Simulation summary

SrReF6 in Fm-3m by HSE06 → theoretical E_gap 4.10 eV
BaHgGa₂Cl₈ in R-3, no. 148 by HSE06 → theoretical E_gap 3.41 eV
InSn₂Bi in P4/mmm, no. 123 by HSE06 → theoretical E_gap 0.00 eV
Ba₈As₄OF₂ in I4/mmm, no. 139 by HSE06 → theoretical E_gap 1.21 eV
BaMg₃GeN₄ in Cm, no. 8 by HSE06 → theoretical E_gap 2.72 eV
AlTi₄Te₈ in F-43m, no. 216 by HSE06 → theoretical E_gap 0.56 eV
FrNiTiOF₅ in Imma, no. 74 by HSE06 → theoretical E_gap 4.56 eV
C₆H₁₁I₃N₂ in P-1, no. 2 by r2SCAN+rVV10 → theoretical E_gap 1.74 eV
Li₄PbPdO₆ in C2, no. 5 by HSE06 → theoretical E_gap 3.54 eV
Mg₃Cu₄Zn₂ in C2/m, no. 12 by r2SCAN → theoretical E_gap 0.00 eV
PtTe₂Br in C2/m, no. 12 by r2SCAN+rVV10 → theoretical E_gap 0.00 eV
KMg₄(PO₄)₃ in Pnnm, no. 58 by HSE06 → theoretical E_gap 7.00 eV
Sr₃Cu₂P₄ in C2/m, no. 12 by HSE06 → theoretical E_gap 0.00 eV
C14H17ClN2OS2 in P-1 by HSE06 → theoretical E_gap 4.01 eV
SrPt5Al2 in Immm by r2SCAN → theoretical E_gap 0.00 eV
Sc4PdGe3 in Pmm2 by r2SCAN → theoretical E_gap 0.00 eV